Simulation summary

Task: estimate the r²SCAN on r²SCAN+rVV10 geometries result for an F atom (bonded to B; accepting 2 H bonds from O; one of 3 alike) of intact adsorbed BF3 on hydroxylated α-Al2O3(0001), with 15.3 bridging OH per nm² (coverage 0.73 per nm²).
Answer: Bader charge of F (ground state) -0.85 e, Bader charge of F (with the core hole, counting its charge) -0.02 e, adsorbate's gain of Bader electrons with the core hole (which overstates the charge transfer) 0.11 and range of the initial-state F 1s shifts over the like atoms (highest less lowest) 0.32 eV

Q: What does r²SCAN on r²SCAN+rVV10 geometries give for an F atom (in F4H2NW; bonded to W; accepting 2 H bonds from O; one of 4 alike) of the adsorbed product of the step O-WF5* + NH3 → O-WF4(NH2)* + HF (earlier: WF6 binds at O-H and loses F as HF) on (101) surface of α-cristobalite SiO2 with a single-silanol density of 4.9 nm⁻² (coverage 0.61 per nm²) (remark: the product may have lower forms)?
A: The Bader charge of F (ground state) is -0.68 e, the Bader charge of F (with the core hole, counting its charge) is 0.01 e, the adsorbate's gain of Bader electrons with the core hole (which overstates the charge transfer) is 0.15 and the range of the initial-state F 1s shifts over the like atoms (highest less lowest) is 0.57 eV.

Q: What does r²SCAN on r²SCAN+rVV10 geometries give for an F atom (bonded to Al and Ru of the surface) of reacted XeF2 (split into Xe (on Ru), F (on Al) and F (on Al and Ru)) on bare RuAl(110) (coverage 1.00 per nm²) (remark: other products may be lower)?
A: The Bader charge of F (ground state) is -0.85 e, the Bader charge of F (with the core hole, counting its charge) is -0.11 e and the adsorbate's gain of Bader electrons with the core hole (which overstates the charge transfer) is 0.29.

Task: estimate the r²SCAN on r²SCAN+rVV10 geometries result for an F atom (in F5Mo; bonded to Mo; one of 3 alike) of reacted MoF6 (split into F5Mo (on Hf and O) and F (on Hf)) on bare monoclinic HfO2(-111) (coverage 0.76 per nm²) (remark: other products may be lower; less sure, as electrons probably drifted into a level that the hole pulls down).
Answer: Bader charge of F (with the core hole, counting its charge) 0.05 e and adsorbate's gain of Bader electrons with the core hole (which overstates the charge transfer) 0.40

Q: What does r²SCAN give for F hopping between interstitial positions in hexagonal Ru in P63/mmc (at the highest saddle for diffusion along [001], F next to 3 Ru)?
A: The Bader charge of F is -0.70 e and the Bader volume of F is 6.6 Å³.

Q: What does r²SCAN on r²SCAN+rVV10 geometries give for an F atom (in a molecule with no bond to the surface; bonded to H; donating an H bond to O) of intact adsorbed HF on clean amorphous InGaZnO4 surface (coverage 0.86 per nm²) (remark: one small patch, and a learned potential made the glass; at best metastable, as a reacted form is lower)?
A: The Bader charge of F (ground state) is -0.80 e, the Bader charge of F (with the core hole, counting its charge) is -0.03 e and the adsorbate's gain of Bader electrons with the core hole (which overstates the charge transfer) is 0.23.